{"compound": "Y2PN2", "space_group": "No. 139", "method": "DFT (LDA)", "formation energy from the elements [eV per atom]": -0.88}
{"compound": "NbPSe", "space_group": "No. 129", "method": "DFT-HSE06", "formation energy from the elements [eV per atom]": -0.70}
{"compound": "La3Au2", "space_group": "No. 167", "method": "PET-OMAD-S (machine-learned potential)", "formation energy from the elements [eV per atom]": -0.66}
{"compound": "CoPdSi2", "space_group": "No. 4", "method": "DFT-PBEsol", "formation energy from the elements [eV per atom]": -0.52}